Computed values

We ran rev-vdW-DF2 on SrSnO2 (space group P4mm) (remark: doubtful: the cell is unstable against strain in DFT) and found that its elastic modulus C11 is 82.88 GPa, its elastic modulus C12 is 105.7 GPa, its elastic modulus C13 is 41.95 GPa, its elastic modulus C33 is 31.97 GPa and its elastic modulus C44 is 27.54 GPa. We ran WC on FePtPdNi (space group Pmmm) (+2% uniaxial strain along [010], other dimensions held) and found that its calculated band gap is 0.00 eV. We ran PBEsol+D3(BJ) on PbSi2C3 (space group Imm2) (uniaxially strained by +1.6% along [010]) and found that its E_strained − E_unstrained is 3.332 meV per atom and its σ (uniaxial, tension positive) is 5.395 GPa. We ran PBE on Hg3SSeTe (space group P3m1) (biaxially strained by +1.6% in the (0001) plane, cell otherwise fixed) and found that its E_strained − E_unstrained is 4.367 meV per atom and its mean biaxial stress (tension positive) is 1.362 GPa.